{"formula": "Mg6GeO8", "sg": "Fm-3m", "xc": "r²SCAN", "net magnetic moment μ [μ_B/atom]": 0.00}
{"formula": "CrNi6Sn", "sg": "P4/mmm", "xc": "r²SCAN", "net magnetic moment μ [μ_B/atom]": 0.27}
{"formula": "Sc2Ti2O7", "sg": "C2/m", "xc": "r²SCAN", "net magnetic moment μ [μ_B/atom]": 0.00}
{"formula": "LiScSi2", "sg": "Cmcm", "xc": "r²SCAN", "net magnetic moment μ [μ_B/atom]": 0.00}
{"formula": "Y2Co3Ru", "sg": "R-3m", "xc": "r²SCAN", "net magnetic moment μ [μ_B/atom]": 0.74}
{"formula": "ZnMnSi2O6", "sg": "C2/c", "xc": "r2SCAN+U", "net magnetic moment μ [μ_B/atom]": 0.00}
{"formula": "Si4SeS3", "sg": "P-1", "xc": "r2SCAN+rVV10", "net magnetic moment μ [μ_B/atom]": 0.00}
{"formula": "Tl2Se3 (thallium(III) selenide)", "sg": "C2/c", "xc": "optB86b-vdW", "net magnetic moment μ [μ_B/atom]": 0.00}
{"formula": "LiErS2", "sg": "R-3m", "xc": "r²SCAN", "remark": "4f moments left out", "net magnetic moment μ [μ_B/atom]": 0.00}
{"formula": "B27-titanium monoboride", "xc": "r²SCAN", "net magnetic moment μ [μ_B/atom]": 0.00}
{"formula": "Ca2Au6Ge3", "sg": "P-62m", "xc": "r²SCAN", "net magnetic moment μ [μ_B/atom]": 0.00}
{"formula": "KPt2S3", "sg": "R-3m", "xc": "r2SCAN+rVV10", "net magnetic moment μ [μ_B/atom]": 0.00}
{"formula": "MoSb2O6", "sg": "P-1", "xc": "r2SCAN+rVV10", "net magnetic moment μ [μ_B/atom]": 0.00}
{"formula": "L11 silver antimony telluride", "xc": "optB86b-vdW", "net magnetic moment μ [μ_B/atom]": 0.00}
{"formula": "pyrite-type CdSe2", "sg": "Pa-3", "xc": "r2SCAN+rVV10", "net magnetic moment μ [μ_B/atom]": 0.00}
{"formula": "NaPd2Te3", "sg": "R-3m", "xc": "r²SCAN", "net magnetic moment μ [μ_B/atom]": 0.00}